DFT results

In-Ga-Zn oxide (amorphous, 4:1:1 metal atomic ratio), In atom (neighbours O at 2.08, 2.12, 2.18, 2.23 and 2.62 Å; H at 1.84 Å; nearest metal In at 2.96 Å; 1.84 Å from the defect) at an O vacancy holding one H (charge +1; as H on metal; the missing O was bonded to 3 In; nearest metals In at 2.1 Å, In at 2.2 Å, In at 2.9 Å, In at 3.7 Å and In at 3.7 Å) / DFT (r2SCAN) (remark: such values missed their lab check, which had only other elements; a learned potential made the glass) / quadrupole coupling C_Q of ¹¹⁵In: -228 MHz / field-gradient asymmetry η: 0.19